Simulation summary

With r²SCAN+rVV10, we obtain for Ag$_{8}$Se (space group I4/mmm) a D$_{calc}$ of 9.97 g/cm^3, a ΔE vs. competing phases of 36 meV/atom, an E$_{coh}$ per atom of 3.12 eV per atom and an electronic density of states at the Fermi level N(E$_{F}$) of 0.22 per eV per atom. With r2SCAN, we obtain for Ho8IrCu8Pb7 (space group Fmm2) (no spin) a D$_{calc}$ of 11.09 g/cm^3 and an electronic density of states at the Fermi level N(E$_{F}$) of 0.33 per eV per atom. Calculations on Fe2Co3Ge (space group P-3m1) with r2SCAN yield a D$_{calc}$ of 8.65 g/cm^3, a ΔE vs. competing phases of 1 meV/atom, an E$_{coh}$ per atom of 4.76 eV per atom and an electronic density of states at the Fermi level N(E$_{F}$) of 0.20 per eV per atom. Calculations on ZrCu2Al5 (space group I4/mmm) with r2SCAN yield a D$_{calc}$ of 4.88 g/cm^3, a ΔE vs. competing phases of 19 meV/atom, an E$_{coh}$ per atom of 4.30 eV per atom and an electronic density of states at the Fermi level N(E$_{F}$) of 0.24 per eV per atom. Calculations on Mg$_{2}$Rh (space group I4/mmm) with r2SCAN yield a D$_{calc}$ of 5.00 g/cm^3, a ΔE vs. competing phases of -28 meV/atom, an E$_{coh}$ per atom of 3.38 eV per atom and an electronic density of states at the Fermi level N(E$_{F}$) of 0.30 per eV per atom. With r²SCAN+rVV10, we obtain for AgCdInS$_{3}$ (space group Cm) a D$_{calc}$ of 4.86 g/cm^3, a ΔE vs. competing phases of 20 meV/atom and an E$_{coh}$ per atom of 3.34 eV per atom. Calculations on BiAuO$_{2}$ (space group Cmcm) with r2SCAN yield a D$_{calc}$ of 9.32 g/cm^3, a ΔE vs. competing phases of 115 meV/atom and an E$_{coh}$ per atom of 3.60 eV per atom. Calculations on Hf$_{3}$Te$_{2}$ (space group I4/mmm) with r²SCAN+rVV10 yield a D$_{calc}$ of 10.59 g/cm^3, a ΔE vs. competing phases of -30 meV/atom, an E$_{coh}$ per atom of 5.74 eV per atom and an electronic density of states at the Fermi level N(E$_{F}$) of 0.37 per eV per atom. Calculations on Zn$_{2}$GeSiN$_{4}$ (space group P2$_{1}$) with r2SCAN yield a D$_{calc}$ of 5.51 g/cm^3, a ΔE vs. competing phases of 6 meV/atom and an E$_{coh}$ per atom of 4.46 eV per atom. Calculations on fergusonite samarium niobate with HSE06 yield a D$_{calc}$ of 6.60 g/cm^3 and a ΔE vs. competing phases of -113 meV/atom. With r²SCAN+U, we obtain for Ba$_{2}$NiUO$_{6}$ (space group Fm$\bar{3}$m) a D$_{calc}$ of 7.61 g/cm^3 and a ΔE vs. competing phases of -7 meV/atom. With r2SCAN, we obtain for Hf$_{3}$Al$_{4}$C$_{6}$ (space group R$\bar{3}$m) a D$_{calc}$ of 7.68 g/cm^3, a ΔE vs. competing phases of 20 meV/atom, an E$_{coh}$ per atom of 6.70 eV per atom and an electronic density of states at the Fermi level N(E$_{F}$) of 0.14 per eV per atom. With r2SCAN, we obtain for YAlGeO$_{5}$ (space group Pbam) a D$_{calc}$ of 5.27 g/cm^3, a ΔE vs. competing phases of -19 meV/atom and an E$_{coh}$ per atom of 6.24 eV per atom. Calculations on La$_{10}$Si$_{8}$O$_{3}$ (space group P6/mmm) with r2SCAN yield a D$_{calc}$ of 5.65 g/cm^3, a ΔE vs. competing phases of 8 meV/atom, an E$_{coh}$ per atom of 5.54 eV per atom and an electronic density of states at the Fermi level N(E$_{F}$) of 0.50 per eV per atom. Calculations on Ca8La8Mn7Fe8NbO48 (space group P1) with r²SCAN+U yield a D$_{calc}$ of 5.65 g/cm^3 and a ΔE vs. competing phases of 9 meV/atom. Calculations on HgGa$_{2}$Te$_{2}$ (space group R$\bar{3}$m) with rev-vdW-DF2 yield a D$_{calc}$ of 6.06 g/cm^3. With r2SCAN, we obtain for Zr$_{5}$C$_{3}$N$_{2}$ (space group R$\bar{3}$m) a D$_{calc}$ of 6.81 g/cm^3, a ΔE vs. competing phases of 8 meV/atom, an E$_{coh}$ per atom of 7.52 eV per atom and an electronic density of states at the Fermi level N(E$_{F}$) of 0.21 per eV per atom. With r²SCAN+rVV10, we obtain for tetradymite (Bi$_{2}$Te$_{2}$S) a D$_{calc}$ of 7.34 g/cm^3, a ΔE vs. competing phases of -8 meV/atom and an E$_{coh}$ per atom of 2.98 eV per atom. In experiments on it, the density is 7.3 g/cm³ (tetradymite). With r2SCAN, we obtain for Nb$_{3}$GaC$_{2}$ (space group P6$_{3}$/mmc) a D$_{calc}$ of 7.73 g/cm^3, a ΔE vs. competing phases of -11 meV/atom, an E$_{coh}$ per atom of 6.87 eV per atom and an electronic density of states at the Fermi level N(E$_{F}$) of 0.26 per eV per atom. Calculations on CuZn$_{8}$Be$_{8}$Ge$_{16}$N$_{32}$ (space group P2) (without spin polarization) with r2SCAN yield a D$_{calc}$ of 5.59 g/cm^3, an E$_{coh}$ per atom of 4.43 eV per atom and an electronic density of states at the Fermi level N(E$_{F}$) of 0.047 per eV per atom. Calculations on Cu$_{2}$BeSiTe$_{4}$ (space group I$\bar{4}$2m) (without spin polarization) with r2SCAN yield a D$_{calc}$ of 5.57 g/cm^3 and an E$_{coh}$ per atom of 3.35 eV per atom. With r2SCAN, we obtain for Gd$_{7}$Ni$_{8}$SbO$_{16}$ (space group P$\bar{1}$) a D$_{calc}$ of 6.34 g/cm^3, a ΔE vs. competing phases of 312 meV/atom and an E$_{coh}$ per atom of 5.70 eV per atom. With r2SCAN, we obtain for molybdenum digermanide (space group P6$_{2}$22) a D$_{calc}$ of 8.88 g/cm^3, a ΔE vs. competing phases of 93 meV/atom, an E$_{coh}$ per atom of 4.51 eV per atom and an electronic density of states at the Fermi level N(E$_{F}$) of 0.07 per eV per atom. In experiments on MoGe2 (β, MoSi2 type, I4/mmm), the density is 8.91 g/cm³ (calculated from X-ray cell). With r2SCAN, we obtain for Dy$_{3}$Y$_{2}$S$_{7}$ (space group C2/m) a D$_{calc}$ of 5.40 g/cm^3, a ΔE vs. competing phases of 1 meV/atom and an electronic density of states at the Fermi level N(E$_{F}$) of 0.11 per eV per atom.